Relaxed structures from a DFT study of the etch step (*O)2SiCl2 + HCl(g) → (*O)SiCl3 + *OH (HCl breaking the Si-O back bond) on α-quartz SiO2(0001) with 9.7 geminal silanols per nm²

They can include metastable forms, forms that only their symmetry keeps from distorting, and reference structures, such as a clean host or a free molecule. Many lattices were held, and may come from another functional. Learned potentials proposed many of the starting structures, and made any amorphous part.

A slab (3 Cl, 27 H, 82 O and 35 Si atoms), relaxed in r2SCAN+rVV10 with the first 56 atoms held:
147
Lattice="12.8783 0 0 -6.4392 11.153 0 0 0 25" pbc="T T F"
O 4.898 0.035 6
H 0.004 0.703 6.009
O 0.299 1.628 6
H 8.283 2.296 6.009
O 8.578 3.221 6
H 3.683 3.89 6.009
O 3.978 4.815 6
H -0.916 5.483 6.009
O -0.621 6.408 6
H 7.363 7.076 6.009
O 7.658 8.001 6
H 2.764 8.669 6.009
O 3.058 9.595 6
H -1.836 10.263 6.009
H 6.634 0.006 6.192
H 2.035 1.599 6.192
H 10.314 3.192 6.192
H 5.714 4.786 6.192
H 1.115 6.379 6.192
H -3.484 7.972 6.192
H 4.794 9.565 6.192
O 7.541 0.274 6.441
O 2.942 1.867 6.441
O -1.658 3.46 6.441
O 6.621 5.053 6.441
O 2.022 6.647 6.441
O -2.578 8.24 6.441
O 5.701 9.833 6.441
Si 4.106 0.968 7.098
Si -0.493 2.562 7.098
Si 7.786 4.155 7.098
Si 3.187 5.748 7.098
Si -1.413 7.341 7.098
Si 6.866 8.935 7.098
Si 2.267 10.528 7.098
O 9.677 0.513 7.697
O 5.077 2.107 7.697
O 0.478 3.7 7.697
O 8.757 5.293 7.697
O 4.157 6.887 7.697
O -0.442 8.48 7.697
O -5.042 10.073 7.697
O -0.869 1.538 8.291
O 7.41 3.131 8.291
O 2.81 4.724 8.291
O -1.789 6.317 8.291
O 6.49 7.911 8.291
O 1.891 9.504 8.291
O -2.709 11.097 8.291
Si 10.744 0.739 8.89
Si 6.144 2.333 8.89
Si 1.545 3.926 8.89
Si -3.054 5.519 8.89
Si 5.225 7.113 8.89
Si 0.625 8.706 8.89
Si -3.974 10.299 8.89
O 6.592 0.905 9.492
O 2.033 2.511 9.488
O 10.306 4.106 9.495
O 5.707 5.691 9.47
O 1.086 7.279 9.47
O -3.493 8.888 9.503
O 4.802 10.47 9.463
O 10.063 1.567 10.092
O 5.469 3.165 10.098
O 0.867 4.761 10.1
O 9.14 6.367 10.092
O 4.545 7.944 10.095
O -0.072 9.528 10.095
O -4.646 11.135 10.099
Si 1.742 1.478 10.696
Si 10.027 3.06 10.699
Si 5.435 4.665 10.687
Si 0.826 6.26 10.695
Si -3.763 7.855 10.72
Si 4.501 9.448 10.676
Si -0.134 11.021 10.698
O 0.281 1.678 11.342
O 8.555 3.259 11.333
O 3.975 4.873 11.345
O 3.031 9.686 11.297
O 4.849 0.067 11.379
O -0.606 6.47 11.41
O 7.677 8.109 11.417
O 7.424 0.088 11.839
O 2.867 1.707 11.843
O -1.717 3.277 11.831
O 6.577 4.91 11.803
O 1.988 6.527 11.787
O -2.622 8.071 11.848
O 5.619 9.68 11.821
Si 3.282 5.835 12.445
Si 2.325 10.586 12.441
Si 4.164 1.014 12.496
Si -0.429 2.568 12.496
Si 7.872 4.205 12.455
Si -1.344 7.367 12.539
Si 6.902 9.008 12.518
O 9.772 0.581 12.939
O 8.981 5.267 12.946
O 5.245 2.073 13.034
O 0.663 3.64 13.016
O 4.364 6.909 12.953
O -0.318 8.482 13.103
O -4.962 10.162 13.065
O 2.81 5.011 13.75
O 1.958 9.673 13.724
O 3.686 0.17 13.814
O -0.858 1.654 13.754
O 7.42 3.37 13.757
O -1.801 6.497 13.818
O 6.478 8.159 13.816
Si 10.728 0.8 14.238
Si 6.201 2.46 14.293
Si 1.584 4.102 14.264
Si -2.959 5.446 14.268
Si 5.257 7.205 14.283
Si 0.723 8.812 14.3
Si -3.996 10.443 14.311
O -2.039 4.19 14.739
O 6.031 5.94 14.921
O 4.896 10.613 14.86
O 6.989 1.235 14.992
O 2.41 2.916 15.013
O 1.426 7.53 14.988
H 10.415 3.378 15.097
H 4.446 9.785 15.108
H 6.619 0.357 15.22
H -0.328 4.739 15.188
H 5.621 5.081 15.157
H 0.993 6.665 15.161
Cl -3.276 8.793 15.224
H 8.927 1.593 15.308
O 9.893 1.729 15.299
H 4.339 3.169 15.327
O 5.294 3.362 15.311
O 0.627 4.958 15.271
H 8.043 6.043 15.335
H 3.342 7.772 15.3
O 4.291 7.998 15.334
H 1.932 2.193 15.443
O -0.013 9.795 15.385
O 8.988 5.898 15.503
H -0.886 9.559 15.723
Cl 1.36 0.179 15.818
H 3.344 0.275 17.308
Cl 4.593 0.538 17.456

A slab (3 Cl, 27 H, 82 O and 35 Si atoms), relaxed in r2SCAN+rVV10 with the first 56 atoms held:
147
Lattice="12.8783 0 0 -6.4392 11.153 0 0 0 25" pbc="T T F"
O 4.898 0.035 6
H 0.004 0.703 6.009
O 0.299 1.628 6
H 8.283 2.296 6.009
O 8.578 3.221 6
H 3.683 3.89 6.009
O 3.978 4.815 6
H -0.916 5.483 6.009
O -0.621 6.408 6
H 7.363 7.076 6.009
O 7.658 8.001 6
H 2.764 8.669 6.009
O 3.058 9.595 6
H -1.836 10.263 6.009
H 6.634 0.006 6.192
H 2.035 1.599 6.192
H 10.314 3.192 6.192
H 5.714 4.786 6.192
H 1.115 6.379 6.192
H -3.484 7.972 6.192
H 4.794 9.565 6.192
O 7.541 0.274 6.441
O 2.942 1.867 6.441
O -1.658 3.46 6.441
O 6.621 5.053 6.441
O 2.022 6.647 6.441
O -2.578 8.24 6.441
O 5.701 9.833 6.441
Si 4.106 0.968 7.098
Si -0.493 2.562 7.098
Si 7.786 4.155 7.098
Si 3.187 5.748 7.098
Si -1.413 7.341 7.098
Si 6.866 8.935 7.098
Si 2.267 10.528 7.098
O 9.677 0.513 7.697
O 5.077 2.107 7.697
O 0.478 3.7 7.697
O 8.757 5.293 7.697
O 4.157 6.887 7.697
O -0.442 8.48 7.697
O -5.042 10.073 7.697
O -0.869 1.538 8.291
O 7.41 3.131 8.291
O 2.81 4.724 8.291
O -1.789 6.317 8.291
O 6.49 7.911 8.291
O 1.891 9.504 8.291
O -2.709 11.097 8.291
Si 10.744 0.739 8.89
Si 6.144 2.333 8.89
Si 1.545 3.926 8.89
Si -3.054 5.519 8.89
Si 5.225 7.113 8.89
Si 0.625 8.706 8.89
Si -3.974 10.299 8.89
O 6.593 0.905 9.493
O 2.033 2.509 9.484
O 10.303 4.106 9.499
O 5.71 5.691 9.467
O 1.083 7.276 9.466
O -3.494 8.888 9.503
O 4.802 10.472 9.469
O 10.065 1.57 10.092
O 5.471 3.166 10.098
O 0.867 4.758 10.101
O 9.139 6.368 10.092
O 4.548 7.946 10.096
O -0.071 9.526 10.095
O -4.648 11.134 10.098
Si 1.74 1.477 10.692
Si 10.03 3.061 10.705
Si 5.439 4.667 10.685
Si 0.823 6.259 10.692
Si -3.763 7.856 10.721
Si 4.507 9.448 10.683
Si -0.133 11.019 10.697
O 0.279 1.68 11.338
O 8.561 3.256 11.349
O 3.979 4.878 11.343
O 3.038 9.686 11.307
O 4.847 0.062 11.372
O -0.609 6.465 11.408
O 7.68 8.109 11.423
O 7.424 0.086 11.84
O 2.866 1.707 11.838
O -1.71 3.282 11.833
O 6.583 4.914 11.799
O 1.986 6.531 11.781
O -2.619 8.071 11.845
O 5.627 9.678 11.827
Si 3.283 5.845 12.436
Si 2.326 10.587 12.446
Si 4.159 1.008 12.487
Si -0.423 2.568 12.497
Si 7.872 4.209 12.462
Si -1.343 7.367 12.536
Si 6.912 9.009 12.529
O 9.766 0.589 12.942
O 4.361 6.925 12.941
O 5.245 2.078 13.007
O 0.677 3.63 13.022
O 8.98 5.265 12.963
O -0.312 8.48 13.093
O -4.95 10.155 13.08
O -0.857 1.652 13.75
O 2.817 5.023 13.745
O 1.956 9.677 13.731
O 3.693 0.177 13.812
O 7.399 3.381 13.765
O -1.796 6.5 13.819
O 6.481 8.148 13.82
Si 10.732 0.799 14.237
Si 6.203 2.429 14.27
Si 1.601 4.099 14.263
Si -2.949 5.448 14.277
Si 5.249 7.206 14.276
Si 0.718 8.814 14.299
Si -3.998 10.467 14.335
O -2.027 4.193 14.746
O 4.894 10.604 14.847
O 6.014 5.923 14.899
O 7.008 1.212 14.959
O 2.467 2.93 14.996
O 1.427 7.533 14.987
H 10.429 3.379 15.103
H 4.436 9.788 15.113
H 6.637 0.34 15.218
H 4.284 3.158 15.192
H -0.31 4.722 15.199
H 5.583 5.102 15.193
H 0.995 6.671 15.169
Cl -3.263 8.817 15.247
H 8.939 1.593 15.311
O 9.904 1.73 15.303
O 0.645 4.942 15.281
H 8.063 6.066 15.343
H 3.332 7.767 15.295
O 4.284 7.982 15.339
H 2.037 2.188 15.449
O 5.251 3.23 15.352
O -0.039 9.788 15.377
O 9.002 5.897 15.518
H -0.944 9.573 15.637
Cl 1.372 0.225 15.81
H 5.054 1.965 16.848
Cl 4.651 0.915 17.489

A slab (3 Cl, 27 H, 82 O and 35 Si atoms), relaxed in r2SCAN+rVV10 with the first 56 atoms held:
147
Lattice="12.8783 0 0 -6.4392 11.153 0 0 0 25" pbc="T T F"
O 4.898 0.035 6
H 0.004 0.703 6.009
O 0.299 1.628 6
H 8.283 2.296 6.009
O 8.578 3.221 6
H 3.683 3.89 6.009
O 3.978 4.815 6
H -0.916 5.483 6.009
O -0.621 6.408 6
H 7.363 7.076 6.009
O 7.658 8.001 6
H 2.764 8.669 6.009
O 3.058 9.595 6
H -1.836 10.263 6.009
H 6.634 0.006 6.192
H 2.035 1.599 6.192
H 10.314 3.192 6.192
H 5.714 4.786 6.192
H 1.115 6.379 6.192
H -3.484 7.972 6.192
H 4.794 9.565 6.192
O 7.541 0.274 6.441
O 2.942 1.867 6.441
O -1.658 3.46 6.441
O 6.621 5.053 6.441
O 2.022 6.647 6.441
O -2.578 8.24 6.441
O 5.701 9.833 6.441
Si 4.106 0.968 7.098
Si -0.493 2.562 7.098
Si 7.786 4.155 7.098
Si 3.187 5.748 7.098
Si -1.413 7.341 7.098
Si 6.866 8.935 7.098
Si 2.267 10.528 7.098
O 9.677 0.513 7.697
O 5.077 2.107 7.697
O 0.478 3.7 7.697
O 8.757 5.293 7.697
O 4.157 6.887 7.697
O -0.442 8.48 7.697
O -5.042 10.073 7.697
O -0.869 1.538 8.291
O 7.41 3.131 8.291
O 2.81 4.724 8.291
O -1.789 6.317 8.291
O 6.49 7.911 8.291
O 1.891 9.504 8.291
O -2.709 11.097 8.291
Si 10.744 0.739 8.89
Si 6.144 2.333 8.89
Si 1.545 3.926 8.89
Si -3.054 5.519 8.89
Si 5.225 7.113 8.89
Si 0.625 8.706 8.89
Si -3.974 10.299 8.89
O 6.682 0.908 9.425
O 2.046 2.527 9.541
O 10.29 4.104 9.494
O 5.675 5.673 9.458
O 1.075 7.288 9.503
O -3.495 8.893 9.504
O 4.808 10.478 9.472
O 10.042 1.564 10.08
O 5.471 3.14 10.117
O 0.861 4.758 10.088
O 9.123 6.386 10.087
O 4.585 7.962 10.114
O -0.093 9.529 10.069
O -4.667 11.137 10.088
Si -0.115 11.036 10.61
Si 1.688 1.464 10.71
Si 9.979 3.055 10.687
Si 5.411 4.656 10.683
Si 0.815 6.242 10.708
Si -3.759 7.875 10.737
Si 4.554 9.468 10.711
O 4.827 0.182 11.137
O 0.216 1.688 11.31
O 8.493 3.249 11.289
O 3.95 4.839 11.348
O 3.08 9.715 11.345
O -0.625 6.381 11.42
O 7.753 8.22 11.524
O 7.36 0.048 11.827
O -1.787 3.277 11.835
O 6.547 4.92 11.798
O 1.969 6.495 11.812
O -2.565 8.065 11.808
O 5.689 9.743 11.827
O 2.765 1.585 11.945
Si 4.135 0.896 12.386
Si 7.818 4.165 12.441
Si 2.289 10.603 12.44
Si -0.499 2.556 12.482
Si 3.257 5.783 12.468
Si -1.355 7.301 12.531
Si 6.952 9.119 12.629
O 9.614 0.694 12.935
O 0.583 3.636 13
O 8.942 5.188 12.967
O 4.328 6.858 12.991
O -0.283 8.389 13.06
O 5.144 1.852 13.162
O -4.992 10.268 13.309
O -2.641 10.771 13.463
O 11.944 1.616 13.714
O 7.315 3.282 13.69
O 2.772 4.918 13.745
O 1.904 9.687 13.722
O -1.869 6.477 13.818
O 6.431 8.177 13.827
H -1.83 10.525 13.963
Si 10.636 0.796 14.203
Si 6.133 2.403 14.337
Si 1.493 4.08 14.26
Si -2.993 5.39 14.279
Si 5.244 7.199 14.296
Si 0.691 8.792 14.283
O -2.03 4.162 14.741
Si -4.078 10.49 14.688
O 4.705 10.511 14.651
O 6.041 5.936 14.919
O 6.968 1.254 15.111
O 2.198 2.857 15.054
H 10.443 3.356 15.133
O 1.357 7.576 15.102
H 4.288 9.739 15.066
H -0.386 4.799 15.174
O 0.569 5.033 15.215
H 5.611 5.088 15.155
H 0.957 6.675 15.186
O -0.206 9.805 15.23
O 5.23 3.377 15.283
H 3.321 7.705 15.349
Cl -3.558 8.629 15.333
H 6.574 0.398 15.361
H 8.928 1.588 15.405
O 9.895 1.701 15.35
H 4.297 3.126 15.392
H 8.015 5.979 15.362
O 4.264 7.949 15.37
O 8.946 5.758 15.533
H 1.684 2.205 15.553
Cl 0.831 0.067 15.901
H -0.837 9.441 15.863
Cl 3.79 0.44 16.023

A slab (3 Cl, 27 H, 82 O and 35 Si atoms), relaxed in r2SCAN+rVV10 with the first 56 atoms held:
147
Lattice="12.8783 0 0 -6.4392 11.153 0 0 0 25" pbc="T T F"
O 4.898 0.035 6
H 0.004 0.703 6.009
O 0.299 1.628 6
H 8.283 2.296 6.009
O 8.578 3.221 6
H 3.683 3.89 6.009
O 3.978 4.815 6
H -0.916 5.483 6.009
O -0.621 6.408 6
H 7.363 7.076 6.009
O 7.658 8.001 6
H 2.764 8.669 6.009
O 3.058 9.595 6
H -1.836 10.263 6.009
H 6.634 0.006 6.192
H 2.035 1.599 6.192
H 10.314 3.192 6.192
H 5.714 4.786 6.192
H 1.115 6.379 6.192
H -3.484 7.972 6.192
H 4.794 9.565 6.192
O 7.541 0.274 6.441
O 2.942 1.867 6.441
O -1.658 3.46 6.441
O 6.621 5.053 6.441
O 2.022 6.647 6.441
O -2.578 8.24 6.441
O 5.701 9.833 6.441
Si 4.106 0.968 7.098
Si -0.493 2.562 7.098
Si 7.786 4.155 7.098
Si 3.187 5.748 7.098
Si -1.413 7.341 7.098
Si 6.866 8.935 7.098
Si 2.267 10.528 7.098
O 9.677 0.513 7.697
O 5.077 2.107 7.697
O 0.478 3.7 7.697
O 8.757 5.293 7.697
O 4.157 6.887 7.697
O -0.442 8.48 7.697
O -5.042 10.073 7.697
O -0.869 1.538 8.291
O 7.41 3.131 8.291
O 2.81 4.724 8.291
O -1.789 6.317 8.291
O 6.49 7.911 8.291
O 1.891 9.504 8.291
O -2.709 11.097 8.291
Si 10.744 0.739 8.89
Si 6.144 2.333 8.89
Si 1.545 3.926 8.89
Si -3.054 5.519 8.89
Si 5.225 7.113 8.89
Si 0.625 8.706 8.89
Si -3.974 10.299 8.89
O 6.701 0.91 9.411
O 2.04 2.526 9.536
O 10.282 4.103 9.496
O 5.677 5.676 9.468
O 1.086 7.29 9.503
O -3.488 8.897 9.517
O 4.808 10.478 9.475
O 10.031 1.56 10.073
O 5.46 3.136 10.111
O 0.84 4.765 10.079
O 9.159 6.393 10.11
O 4.566 7.957 10.104
O -0.088 9.528 10.072
O -4.663 11.136 10.091
Si -0.107 11.043 10.597
Si 1.689 1.468 10.711
Si 9.957 3.047 10.682
Si 5.388 4.65 10.683
Si 0.801 6.247 10.705
Si -3.766 7.882 10.746
Si 4.522 9.461 10.702
O 4.821 0.192 11.078
O 0.211 1.685 11.304
O 8.464 3.238 11.263
O 3.918 4.833 11.326
O 3.043 9.71 11.314
O -0.649 6.451 11.394
O 7.737 8.214 11.517
O 7.35 0.057 11.826
O -1.816 3.254 11.839
O 6.512 4.893 11.815
O 1.934 6.468 11.835
O 5.644 9.706 11.836
O 2.777 1.604 11.928
O -2.59 8.137 11.865
Si 4.123 0.843 12.363
Si 7.781 4.118 12.44
Si 2.275 10.593 12.434
Si -0.519 2.541 12.478
Si 3.225 5.744 12.477
Si -1.367 7.308 12.561
Si 6.899 9.074 12.634
H -2.703 9.802 12.705
O 9.628 0.666 12.924
O 0.538 3.646 12.988
O 8.9 5.14 12.977
O 4.298 6.81 13.008
O 5.11 1.771 13.185
O -0.345 8.399 13.163
O -5.065 10.225 13.326
O -2.694 10.618 13.265
O 11.95 1.588 13.71
O 7.291 3.197 13.662
O 2.757 4.846 13.737
O 1.907 9.668 13.707
O -1.901 6.415 13.783
O 6.418 8.097 13.813
Si 10.647 0.754 14.197
Si 6.131 2.305 14.336
Si 1.455 4.045 14.258
Si -3.02 5.336 14.276
Si 5.227 7.133 14.307
Si 0.725 8.766 14.326
O 4.728 10.466 14.622
O -2.054 4.112 14.738
Si -4.081 10.432 14.654
O 6.031 5.866 14.915
O 2.107 2.793 15.045
O 1.477 7.495 14.978
O 6.986 1.165 15.096
H 10.424 3.309 15.139
H 4.322 9.711 15.077
H -0.397 4.79 15.195
O 0.558 5.013 15.223
H 5.61 5.016 15.158
H 1.028 6.636 15.163
H 6.636 0.278 15.322
O 5.254 3.292 15.3
H 3.32 7.677 15.34
Cl -3.507 8.578 15.278
H 8.932 1.513 15.407
O 9.898 1.638 15.354
H 4.318 3.057 15.407
H 8.003 5.939 15.373
O 4.272 7.893 15.391
O -0.028 9.701 15.438
H 1.57 2.153 15.534
O 8.936 5.721 15.537
H -0.952 9.523 15.655
Cl 3.804 0.444 15.76
Cl -5.571 11.079 15.975

A slab (3 Cl, 27 H, 82 O and 35 Si atoms), relaxed in r2SCAN+rVV10 with the first 56 atoms held:
147
Lattice="12.8783 0 0 -6.4392 11.153 0 0 0 25" pbc="T T F"
O 4.898 0.035 6
H 0.004 0.703 6.009
O 0.299 1.628 6
H 8.283 2.296 6.009
O 8.578 3.221 6
H 3.683 3.89 6.009
O 3.978 4.815 6
H -0.916 5.483 6.009
O -0.621 6.408 6
H 7.363 7.076 6.009
O 7.658 8.001 6
H 2.764 8.669 6.009
O 3.058 9.595 6
H -1.836 10.263 6.009
H 6.634 0.006 6.192
H 2.035 1.599 6.192
H 10.314 3.192 6.192
H 5.714 4.786 6.192
H 1.115 6.379 6.192
H -3.484 7.972 6.192
H 4.794 9.565 6.192
O 7.541 0.274 6.441
O 2.942 1.867 6.441
O -1.658 3.46 6.441
O 6.621 5.053 6.441
O 2.022 6.647 6.441
O -2.578 8.24 6.441
O 5.701 9.833 6.441
Si 4.106 0.968 7.098
Si -0.493 2.562 7.098
Si 7.786 4.155 7.098
Si 3.187 5.748 7.098
Si -1.413 7.341 7.098
Si 6.866 8.935 7.098
Si 2.267 10.528 7.098
O 9.677 0.513 7.697
O 5.077 2.107 7.697
O 0.478 3.7 7.697
O 8.757 5.293 7.697
O 4.157 6.887 7.697
O -0.442 8.48 7.697
O -5.042 10.073 7.697
O -0.869 1.538 8.291
O 7.41 3.131 8.291
O 2.81 4.724 8.291
O -1.789 6.317 8.291
O 6.49 7.911 8.291
O 1.891 9.504 8.291
O -2.709 11.097 8.291
Si 10.744 0.739 8.89
Si 6.144 2.333 8.89
Si 1.545 3.926 8.89
Si -3.054 5.519 8.89
Si 5.225 7.113 8.89
Si 0.625 8.706 8.89
Si -3.974 10.299 8.89
O 6.685 0.914 9.44
O 2.038 2.517 9.506
O 10.283 4.114 9.523
O 5.677 5.68 9.471
O 1.05 7.267 9.475
O -3.492 8.884 9.478
O 4.84 10.504 9.526
O 10.024 1.573 10.07
O 5.46 3.141 10.101
O 0.81 4.739 10.073
O 9.132 6.396 10.092
O 4.596 7.968 10.109
O -0.065 9.533 10.083
O -4.647 11.129 10.104
Si -0.102 11.043 10.637
Si 1.733 1.473 10.702
Si 9.976 3.052 10.708
Si 5.383 4.645 10.677
Si 0.74 6.229 10.671
Si -3.744 7.889 10.723
Si 4.554 9.459 10.73
O 4.847 0.171 11.173
O 0.255 1.663 11.325
O 8.505 3.261 11.346
O 3.889 4.812 11.278
O 3.065 9.684 11.316
O -0.698 6.411 11.381
O 7.773 8.265 11.514
O 7.413 0.064 11.83
O -1.772 3.235 11.85
O 6.503 4.898 11.815
O 1.874 6.457 11.791
O -2.582 8.134 11.819
O 2.834 1.661 11.878
O 5.65 9.665 11.923
Si 4.188 0.962 12.418
Si 3.177 5.746 12.391
Si 2.32 10.576 12.44
Si -0.465 2.537 12.484
Si 7.808 4.205 12.467
Si -1.36 7.358 12.517
Si 6.862 8.908 12.682
O 9.749 0.585 12.944
O 8.912 5.28 12.947
O 4.224 6.846 12.874
O 5.249 2.021 13.003
O 0.601 3.632 12.997
O -0.267 8.425 13.031
H -3.223 10.418 13.461
O -2.553 11.091 13.64
O 2.769 4.934 13.723
O 6.384 7.783 13.706
O 1.961 9.655 13.722
O -0.862 1.619 13.753
O 7.354 3.385 13.781
O -1.881 6.563 13.82
O -5.179 9.87 13.762
Si 10.717 0.78 14.238
Si 1.54 4.036 14.249
Si 5.069 7.025 14.247
Si 6.178 2.395 14.282
Si -3.043 5.515 14.271
Si 0.696 8.813 14.267
O -2.138 4.258 14.771
O 4.87 10.557 14.827
O 7.038 1.198 14.948
O 2.37 2.822 14.938
O 5.731 5.741 14.948
O 1.376 7.56 15.031
H 4.374 9.746 15.049
H 10.333 3.428 15.101
H -1.098 9.855 15.103
H 6.688 0.309 15.175
H 4.236 2.975 15.248
H -0.343 4.718 15.211
H 5.334 4.88 15.191
H 0.953 6.691 15.197
H 3.175 7.748 15.188
O 4.136 7.933 15.232
H 8.928 1.565 15.31
O 9.896 1.702 15.311
H 1.926 2.029 15.274
O 5.193 3.154 15.345
O 0.617 4.911 15.274
H 7.932 6.053 15.324
O -0.145 9.796 15.273
Si -5.028 9.766 15.393
O 8.891 6.062 15.458
Cl -3.143 9.124 15.825
Cl 1.144 0.433 16.275
Cl 6.721 8.56 16.549

A slab (3 Cl, 27 H, 82 O and 35 Si atoms), relaxed in r2SCAN+rVV10 with the first 56 atoms held:
147
Lattice="12.8783 0 0 -6.4392 11.153 0 0 0 25" pbc="T T F"
O 4.898 0.035 6
H 0.004 0.703 6.009
O 0.299 1.628 6
H 8.283 2.296 6.009
O 8.578 3.221 6
H 3.683 3.89 6.009
O 3.978 4.815 6
H -0.916 5.483 6.009
O -0.621 6.408 6
H 7.363 7.076 6.009
O 7.658 8.001 6
H 2.764 8.669 6.009
O 3.058 9.595 6
H -1.836 10.263 6.009
H 6.634 0.006 6.192
H 2.035 1.599 6.192
H 10.314 3.192 6.192
H 5.714 4.786 6.192
H 1.115 6.379 6.192
H -3.484 7.972 6.192
H 4.794 9.565 6.192
O 7.541 0.274 6.441
O 2.942 1.867 6.441
O -1.658 3.46 6.441
O 6.621 5.053 6.441
O 2.022 6.647 6.441
O -2.578 8.24 6.441
O 5.701 9.833 6.441
Si 4.106 0.968 7.098
Si -0.493 2.562 7.098
Si 7.786 4.155 7.098
Si 3.187 5.748 7.098
Si -1.413 7.341 7.098
Si 6.866 8.935 7.098
Si 2.267 10.528 7.098
O 9.677 0.513 7.697
O 5.077 2.107 7.697
O 0.478 3.7 7.697
O 8.757 5.293 7.697
O 4.157 6.887 7.697
O -0.442 8.48 7.697
O -5.042 10.073 7.697
O -0.869 1.538 8.291
O 7.41 3.131 8.291
O 2.81 4.724 8.291
O -1.789 6.317 8.291
O 6.49 7.911 8.291
O 1.891 9.504 8.291
O -2.709 11.097 8.291
Si 10.744 0.739 8.89
Si 6.144 2.333 8.89
Si 1.545 3.926 8.89
Si -3.054 5.519 8.89
Si 5.225 7.113 8.89
Si 0.625 8.706 8.89
Si -3.974 10.299 8.89
O 6.682 0.914 9.443
O 2.032 2.516 9.505
O 10.282 4.114 9.523
O 5.68 5.68 9.47
O 1.052 7.267 9.471
O -3.478 8.889 9.483
O 4.836 10.502 9.523
O 10.023 1.572 10.069
O 5.458 3.143 10.099
O 0.81 4.743 10.073
O 9.14 6.4 10.094
O 4.589 7.965 10.106
O -0.063 9.532 10.087
O -4.651 11.127 10.101
Si -0.102 11.042 10.641
Si 1.727 1.471 10.701
Si 9.974 3.05 10.707
Si 5.383 4.646 10.676
Si 0.745 6.234 10.672
Si -3.743 7.892 10.725
Si 4.542 9.456 10.725
O 4.845 0.166 11.18
O 0.249 1.657 11.322
O 8.5 3.255 11.339
O 3.889 4.817 11.276
O 3.051 9.68 11.304
O -0.689 6.434 11.388
O 7.763 8.27 11.491
O 7.411 0.065 11.835
O 6.504 4.898 11.813
O 1.88 6.466 11.789
O -2.596 8.132 11.844
O 2.831 1.665 11.873
O -1.777 3.231 11.851
O 5.631 9.657 11.922
Si 4.189 0.977 12.415
Si 3.18 5.75 12.392
Si 2.317 10.566 12.439
Si -0.469 2.532 12.482
Si 7.807 4.2 12.463
Si -1.365 7.355 12.536
Si 6.857 8.908 12.666
O 9.758 0.563 12.947
O 8.918 5.268 12.941
O 4.23 6.844 12.879
O 5.229 2.068 12.98
O 0.6 3.629 12.988
O -0.306 8.441 13.085
H -2.878 10.254 13.414
O 2.766 4.934 13.719
O 6.403 7.771 13.69
O 1.961 9.637 13.715
O -5.198 9.884 13.73
O -2.524 11.119 13.654
O -0.861 1.617 13.755
O 7.356 3.38 13.777
O -1.877 6.531 13.823
Si 10.722 0.77 14.241
Si 1.547 4.02 14.237
Si 5.091 7.017 14.243
Si 6.17 2.394 14.265
Si -3.037 5.479 14.269
Si 0.716 8.789 14.288
O -2.127 4.223 14.761
O 4.888 10.56 14.846
O 7.024 1.176 14.9
O 2.39 2.802 14.902
O 5.752 5.729 14.938
O 1.405 7.506 14.991
H 6.67 0.296 15.149
H 10.34 3.398 15.098
H 4.401 9.744 15.068
H 1.957 1.994 15.215
H 4.241 2.971 15.245
H -0.333 4.68 15.217
H 5.351 4.875 15.191
H 0.977 6.642 15.172
H 3.208 7.733 15.194
O 4.167 7.924 15.239
H 8.921 1.553 15.293
O 9.889 1.69 15.308
O 5.199 3.142 15.348
O 0.626 4.875 15.281
H 7.937 6.016 15.324
Si -4.981 9.754 15.34
H -1.007 9.702 15.417
O -0.044 9.769 15.359
O 8.895 5.995 15.469
Cl -3.104 9.007 15.687
Cl 1.293 0.4 16.28
Cl 6.776 8.566 16.527
